Computed values

According to r²SCAN, Sm4MgRh (#216) has an unscreened Drude plasma frequency ħω_p of 1.59 eV, a lowest plasmon excitation energy of 11.91 eV, a −Re(ε)/Im(ε) at a wavelength of 633 nm of 0.02, an absorptance averaged over the solar spectrum in the opaque limit of 40 %, a visible light transmission (VLT) through a 10 nm film of 22 % and an average imaginary part of the interband relative permittivity (800–2500 nm) of 46.
According to r²SCAN, TiIrPt2 (#123) has an unscreened Drude plasma frequency ħω_p of 4.61 eV, a lowest bare plasma energy over all polarisations of 4.37 eV, an absorptance averaged over the solar spectrum in the opaque limit of 38 %, a visible light transmission (VLT) through a 10 nm film of 8 %, a width of the hyperbolic region of 0.00 eV and an average imaginary part of the interband relative permittivity (800–2500 nm) of 30.
At the r²SCAN level, Mg2Pd4Cu2B (I4/mmm) shows an unscreened Drude plasma frequency ħω_p of 4.94 eV, a lowest bare plasma energy over all polarisations of 4.61 eV, a lowest plasmon excitation energy of 13.15 eV, a −Re(ε)/Im(ε) at a wavelength of 633 nm of 0.36, an absorptance averaged over the solar spectrum in the opaque limit of 36 % and a visible light transmission (VLT) through a 10 nm film of 29 %.
According to r²SCAN, Ba2CuZn7 (#115) has an unscreened Drude plasma frequency ħω_p of 4.48 eV, a lowest bare plasma energy over all polarisations of 3.86 eV, a lowest plasmon excitation energy of 10.05 eV, a −Re(ε)/Im(ε) at a wavelength of 633 nm of 0.67, an absorptance averaged over the solar spectrum in the opaque limit of 32 % and a visible light transmission (VLT) through a 10 nm film of 28 %.
At the r²SCAN level, Ca3Pt2Ga4 (#12) shows an unscreened Drude plasma frequency ħω_p of 4.08 eV, a lowest bare plasma energy over all polarisations of 3.05 eV, a lowest plasmon excitation energy of 12.63 eV, a −Re(ε)/Im(ε) at a wavelength of 633 nm of 0.34, an absorptance averaged over the solar spectrum in the opaque limit of 41 % and a visible light transmission (VLT) through a 10 nm film of 30 %.
According to r²SCAN, Co4Pt5 (I4/mmm) has an unscreened Drude plasma frequency ħω_p of 5.38 eV, a lowest bare plasma energy over all polarisations of 5.06 eV, a −Re(ε)/Im(ε) at a wavelength of 633 nm of 0.66, an absorptance averaged over the solar spectrum in the opaque limit of 26 %, a visible light transmission (VLT) through a 10 nm film of 16 % and a width of the hyperbolic region of 0.00 eV.
At the r²SCAN level, YScGa6 (#187) shows an unscreened Drude plasma frequency ħω_p of 4.55 eV, a lowest bare plasma energy over all polarisations of 3.69 eV, a lowest plasmon excitation energy of 14.33 eV, a −Re(ε)/Im(ε) at a wavelength of 633 nm of 0.04, an absorptance averaged over the solar spectrum in the opaque limit of 34 % and a visible light transmission (VLT) through a 10 nm film of 11 %.
According to r²SCAN, Zr3ZnAl2 (P4/mmm) has an unscreened Drude plasma frequency ħω_p of 4.50 eV, a lowest bare plasma energy over all polarisations of 3.14 eV, a lowest plasmon excitation energy of 15.97 eV, an absorptance averaged over the solar spectrum in the opaque limit of 43 %, a visible light transmission (VLT) through a 10 nm film of 27 % and a width of the hyperbolic region of 0.00 eV.
At the r²SCAN level, Pd5Cu2Au4 (#12) shows an unscreened Drude plasma frequency ħω_p of 4.54 eV, a lowest bare plasma energy over all polarisations of 4.23 eV, a −Re(ε)/Im(ε) at a wavelength of 633 nm of 0.55, an absorptance averaged over the solar spectrum in the opaque limit of 33 %, a visible light transmission (VLT) through a 10 nm film of 28 % and a width of the hyperbolic region of 0.00 eV.
At the r²SCAN level, CuPdSe2 (#53) shows an unscreened Drude plasma frequency ħω_p of 3.04 eV, a lowest bare plasma energy over all polarisations of 2.28 eV, a lowest plasmon excitation energy of 17.57 eV, an absorptance averaged over the solar spectrum in the opaque limit of 59 %, a visible light transmission (VLT) through a 10 nm film of 37 % and a width of the hyperbolic region of 0.00 eV.
At the r²SCAN level, Ca2Zn16Al (#160) shows an unscreened Drude plasma frequency ħω_p of 4.49 eV, a lowest bare plasma energy over all polarisations of 4.16 eV, a lowest plasmon excitation energy of 12.01 eV, a −Re(ε)/Im(ε) at a wavelength of 633 nm of 0.20, an absorptance averaged over the solar spectrum in the opaque limit of 28 % and a visible light transmission (VLT) through a 10 nm film of 11 %.
According to r²SCAN, Mg2In5 (P4/mbm) has an unscreened Drude plasma frequency ħω_p of 7.56 eV, a lowest bare plasma energy over all polarisations of 7.29 eV, a lowest plasmon excitation energy of 11.39 eV, a −Re(ε)/Im(ε) at a wavelength of 633 nm of 2.1, an absorptance averaged over the solar spectrum in the opaque limit of 12 % and a visible light transmission (VLT) through a 10 nm film of 18 %.
At the r²SCAN level, NaAmS2 (#166) shows an unscreened Drude plasma frequency ħω_p of 1.64 eV, a lowest bare plasma energy over all polarisations of 0.82 eV, a lowest plasmon excitation energy of 1.01 eV, a width of the transparent region above the plasmon frequency of 0.00 eV, an absorptance averaged over the solar spectrum in the opaque limit of 80 % and a visible light transmission (VLT) through a 10 nm film of 67 %.
According to r²SCAN, CeAl2 (Fd-3m) has an unscreened Drude plasma frequency ħω_p of 3.41 eV, a lowest bare plasma energy over all polarisations of 3.36 eV, a lowest plasmon excitation energy of 13.65 eV, an absorptance averaged over the solar spectrum in the opaque limit of 38 %, a visible light transmission (VLT) through a 10 nm film of 19 % and an average imaginary part of the interband relative permittivity (800–2500 nm) of 52.
At the r²SCAN level, Zr3GaCN (#164) shows an unscreened Drude plasma frequency ħω_p of 2.97 eV, a lowest bare plasma energy over all polarisations of 1.89 eV, a lowest plasmon excitation energy of 15.46 eV, an absorptance averaged over the solar spectrum in the opaque limit of 44 %, a visible light transmission (VLT) through a 10 nm film of 23 % and a width of the hyperbolic region of 0.00 eV.
According to r²SCAN, SrIr (#63) has an unscreened Drude plasma frequency ħω_p of 3.45 eV, a lowest bare plasma energy over all polarisations of 2.77 eV, a lowest plasmon excitation energy of 8.83 eV, an absorptance averaged over the solar spectrum in the opaque limit of 59 %, a visible light transmission (VLT) through a 10 nm film of 32 % and a width of the hyperbolic region of 0.00 eV.
According to r²SCAN+rVV10, Sn6P2TeSe3 (#12) has an unscreened Drude plasma frequency ħω_p of 4.48 eV, a lowest bare plasma energy over all polarisations of 4.08 eV, a lowest plasmon excitation energy of 0.99 eV, a width of the transparent region above the plasmon frequency of 0.00 eV, an absorptance averaged over the solar spectrum in the opaque limit of 38 % and a visible light transmission (VLT) through a 10 nm film of 8 %.
According to r²SCAN, La2Ni4AsP3 (#115) has an unscreened Drude plasma frequency ħω_p of 3.69 eV, a lowest bare plasma energy over all polarisations of 2.77 eV, a lowest plasmon excitation energy of 16.34 eV, an absorptance averaged over the solar spectrum in the opaque limit of 48 %, a visible light transmission (VLT) through a 10 nm film of 31 % and a width of the hyperbolic region of 0.00 eV.
At the r²SCAN level, CuAu3Al (#12) shows an unscreened Drude plasma frequency ħω_p of 7.07 eV, a lowest bare plasma energy over all polarisations of 6.59 eV, a −Re(ε)/Im(ε) at a wavelength of 633 nm of 1.4, an absorptance averaged over the solar spectrum in the opaque limit of 24 %, a visible light transmission (VLT) through a 10 nm film of 38 % and a width of the hyperbolic region of 0.00 eV.
At the r²SCAN level, HfRh2Sn2 (#59) shows an unscreened Drude plasma frequency ħω_p of 3.76 eV, a lowest bare plasma energy over all polarisations of 1.81 eV, a lowest plasmon excitation energy of 14.58 eV, an absorptance averaged over the solar spectrum in the opaque limit of 49 %, a visible light transmission (VLT) through a 10 nm film of 31 % and a width of the hyperbolic region of 0.10 eV.
At the r²SCAN level, Mg4Ag5 (#71) shows an unscreened Drude plasma frequency ħω_p of 7.35 eV, a lowest bare plasma energy over all polarisations of 7.24 eV, a lowest plasmon excitation energy of 7.86 eV, a −Re(ε)/Im(ε) at a wavelength of 633 nm of 1.3, an absorptance averaged over the solar spectrum in the opaque limit of 19 % and a visible light transmission (VLT) through a 10 nm film of 31 %.
According to r²SCAN+rVV10, Fr2AgBr4 (#139) has an unscreened Drude plasma frequency ħω_p of 1.62 eV, a lowest bare plasma energy over all polarisations of 0.35 eV, a lowest plasmon excitation energy of 1.21 eV, a width of the transparent region above the plasmon frequency of 0.00 eV, an absorptance averaged over the solar spectrum in the opaque limit of 78 % and a visible light transmission (VLT) through a 10 nm film of 87 %.
According to r²SCAN, Ru2In2Ga (#127) has an unscreened Drude plasma frequency ħω_p of 3.90 eV, a lowest bare plasma energy over all polarisations of 2.19 eV, a lowest plasmon excitation energy of 13.51 eV, an absorptance averaged over the solar spectrum in the opaque limit of 50 %, a visible light transmission (VLT) through a 10 nm film of 32 % and a width of the hyperbolic region of 0.33 eV.
At the r²SCAN level, Sr2Pd3SnGe4 (#115) shows an unscreened Drude plasma frequency ħω_p of 4.29 eV, a lowest bare plasma energy over all polarisations of 2.88 eV, a lowest plasmon excitation energy of 13.02 eV, a −Re(ε)/Im(ε) at a wavelength of 633 nm of 0.36, an absorptance averaged over the solar spectrum in the opaque limit of 41 % and a visible light transmission (VLT) through a 10 nm film of 34 %.
According to r²SCAN, Ca2Pt6BP (#59) has an unscreened Drude plasma frequency ħω_p of 2.92 eV, a lowest bare plasma energy over all polarisations of 2.63 eV, a lowest plasmon excitation energy of 13.30 eV, a −Re(ε)/Im(ε) at a wavelength of 633 nm of 0.13, an absorptance averaged over the solar spectrum in the opaque limit of 43 % and a visible light transmission (VLT) through a 10 nm film of 30 %.
According to r²SCAN, LaCu2Al10 (#69) has an unscreened Drude plasma frequency ħω_p of 6.04 eV, a lowest bare plasma energy over all polarisations of 4.68 eV, a lowest plasmon excitation energy of 14.83 eV, a −Re(ε)/Im(ε) at a wavelength of 633 nm of 0.81, an absorptance averaged over the solar spectrum in the opaque limit of 21 % and a visible light transmission (VLT) through a 10 nm film of 13 %.
According to r²SCAN, W2MnFe3 (#194) has an unscreened Drude plasma frequency ħω_p of 3.08 eV, a lowest bare plasma energy over all polarisations of 2.74 eV, a lowest plasmon excitation energy of 21.95 eV, a −Re(ε)/Im(ε) at a wavelength of 633 nm of 0.12, an absorptance averaged over the solar spectrum in the opaque limit of 37 % and a visible light transmission (VLT) through a 10 nm film of 15 %.
According to r²SCAN+rVV10, CaAgSn2Te4 (P2/m) has an unscreened Drude plasma frequency ħω_p of 2.55 eV, a lowest bare plasma energy over all polarisations of 2.25 eV, a lowest plasmon excitation energy of 14.25 eV, an absorptance averaged over the solar spectrum in the opaque limit of 59 %, a visible light transmission (VLT) through a 10 nm film of 30 % and a width of the hyperbolic region of 0.00 eV.
According to r²SCAN, LaYAgAl (#216) has an unscreened Drude plasma frequency ħω_p of 2.21 eV, a lowest plasmon excitation energy of 4.71 eV, a width of the transparent region above the plasmon frequency of 0.00 eV, an absorptance averaged over the solar spectrum in the opaque limit of 45 %, a visible light transmission (VLT) through a 10 nm film of 28 % and an average imaginary part of the interband relative permittivity (800–2500 nm) of 38.
At the r²SCAN level, Y2Pd2Ag3 (#12) shows an unscreened Drude plasma frequency ħω_p of 4.21 eV, a lowest bare plasma energy over all polarisations of 3.39 eV, a lowest plasmon excitation energy of 10.27 eV, a −Re(ε)/Im(ε) at a wavelength of 633 nm of 0.24, an absorptance averaged over the solar spectrum in the opaque limit of 42 % and a visible light transmission (VLT) through a 10 nm film of 35 %.
According to r²SCAN, La3Ag3Ga8 (#71) has an unscreened Drude plasma frequency ħω_p of 2.77 eV, a lowest bare plasma energy over all polarisations of 2.15 eV, a lowest plasmon excitation energy of 13.25 eV, an absorptance averaged over the solar spectrum in the opaque limit of 39 %, a visible light transmission (VLT) through a 10 nm film of 15 % and a width of the hyperbolic region of 0.00 eV.
At the r²SCAN level, SrNiSiN (P4/nmm) shows an unscreened Drude plasma frequency ħω_p of 3.00 eV, a lowest bare plasma energy over all polarisations of 1.86 eV, a lowest plasmon excitation energy of 15.01 eV, an absorptance averaged over the solar spectrum in the opaque limit of 60 %, a visible light transmission (VLT) through a 10 nm film of 49 % and a width of the hyperbolic region of 0.00 eV.